Compound & Symmetry & System & Functional & Remark & Result \\
\hline
rhombohedral KNbO3 & R3m & Y substituting for Nb, 1 in 7 & DFT-LDA & doubtful: it includes the strain energy of another functional's geometry & substitutional energy 3.1 eV \\
Ta3Mn & Pm-3n & neutral Ta-on-Mn antisite, 32-atom cell, Mn-rich & AM05 & doubtful: it includes the strain energy of another functional's geometry & energy of formation 0.5 eV \\
Hf2Sn & I4/mcm, #140 & germanium on the tin site (Ge_Sn), 1 in 8 & r2SCAN meta-GGA & - & a-axis length 6.839 Å; lattice parameter c 5.554 Å; average distance from the dopant site to its 10 nearest neighbors 2.845 Å; atomic volume change ΔΩ/Ω_0 -1.502 % \\
Ta2Pd3 & I4/mmm & (110) surface, 7.9 Å film & HSE06 hybrid DFT & - & computed bandgap 0.0 eV \\
BaYBSe4 & P21/m & I substituting for Se (site 1 of 3), 1 in 16 & optB88-vdW & doubtful: it includes the strain energy of another functional's geometry & substitutional energy 0.6 eV \\
Nb2Co & - & (101) surface slab, about 10 Å thick & OFR2 & - & computed bandgap 0.0 eV \\
Zr2InSn & P4/mmm, #123 & neutral tin-on-indium antisite defect (Sn_In), 32-atom cell & GGA-PBEsol & - & electronic density of states near the Fermi level (within about 0.4 eV) 0.555 states/eV per atom \\
scandium monotelluride & P63/mmc, #194 & boron on the tellurium site (B_Te) (site 2 of 2), 1 in 16 & GGA-PBEsol & - & electronic density of states near the Fermi level (within about 0.4 eV) 0.590 states/eV per atom \\
SrLa2Ni9 & R-3m, #166 & neutral nickel vacancy (V_Ni) (site 2 of 3), 36-atom cell & GGA-PBEsol & - & mean radial displacement of the defect's first coordination shell (positive outward) 0.065 Å; max. displacement of host atoms 0.286 Å \\
Mg5AgIn4 & P4/mmm, #123 & neutral magnesium-on-silver antisite defect (Mg_Ag), 40-atom cell & GGA-PBEsol & doubtful & electronic density of states near the Fermi level (within about 0.4 eV) 0.348 states/eV per atom \\
Mn4AuSiC2 & P-6m2, #187 & neutral silicon-on-gold antisite defect (Si_Au), 32-atom cell, from the pure elements & r2SCAN+rVV10 & - & energy of formation 0.4 eV \\
HfPd5Zn & P4/mmm & neutral Pd vacancy (12-fold site), 28-atom cell, from the pure elements & PET-MAD-S 1.6 (machine-learned potential) & - & energy of formation 1.8 eV \\
PdCuZnAl & P4mm, #99 & - & GGA-PBEsol & - & incompressibility 149 GPa \\
Y4BSeS2 & Cmmm, #65 & - & r2SCAN meta-GGA & - & electronic density of states near the Fermi level (within about 0.4 eV) 0.262 states/eV per atom; arithmetic mean of the Voigt and Reuss shear moduli 61.84 GPa; Hill-averaged Young's modulus 150.2 GPa; energy relative to the composition-weighted average of Y4BSe3 and Y4BS3 in their Cmmm forms -21.30 meV atom⁻¹; VRH Poisson's ratio 0.214; polycrystalline P-wave velocity 5.895 km s⁻¹ \\
Ag2Cu7 & P-31m & (11-20) surface, 9.1 Å film & HSE06 hybrid DFT & - & electronic density of states near the Fermi level (within about 0.2 eV) 0.240 states/eV per atom \\
(010) BaSnS3 surface & Pnma, #62 & 3.9 Å film & DFT-LDA & - & EA 3.7 eV \\
InGaAlP3 & Pm, #6 & neutral indium-on-aluminum antisite defect (In_Al) (site 2 of 2), 24-atom cell, from the pure elements & GGA-PBEsol & - & energy of formation 0.8 eV \\
TaFe4Rh & F-43m, #216 & ruthenium on the iron site (Ru_Fe), 1 in 16 & GGA-PBEsol & - & substitutional energy 0.5 eV \\
Hf4InGaN2 & P-6m2 & (11-20) surface, 6.4 Å film & r2SCAN meta-GGA & - & mean NN distance 2.290 Å; slab thickness d between the centres of the outermost atoms 4.837 Å; minimum distance between any two atoms 2.059 Å \\
SrPbSe2 & R-3m, #166 & - & GGA-PBEsol & - & computed widest DOS gap near the Fermi level E_F 1.370 eV; computed electronic gap between occupied and empty levels 1.370 eV \\
Ti2IrNiCu2Al2 & P-4m2 & neutral Al-on-Ir antisite, 32-atom cell, from the pure elements & AM05 & doubtful: it includes the strain energy of another functional's geometry & energy of formation 1.6 eV \\
Ba4Bi2S & C2/m, #12 & - & GGA-PBEsol & - & Θ_D (elastic) 152.9 K \\
Ba2TlNbO6 & R-3, #148 & neutral oxygen vacancy (V_O), 30-atom cell, from the pure elements & MACE-MPA-0 (machine-learned potential) & - & energy of formation 2.4 eV \\
EuCuGa3 & I4mm & - & r2SCAN meta-GGA & not the ground state & electronic density of states near the Fermi level (within about 0.4 eV) 1.307 states/eV per atom; near-E_F spin polarization 74.83 %; largest atomic spin magnetic moment 6.792 μ_B \\